Calculated properties

We ran PBEsol+DMFT on a neutral interstitial N atom in Al$_{3}$AuRh$_{2}$Zr$_{3}$ [P$\bar{6}$2m] (27-atom cell) and found that its largest long-lived d-shell local moment in the paramagnetic state is 0.082 μB and its instantaneous d-shell moment (maximum over sites) is 1.246 μB.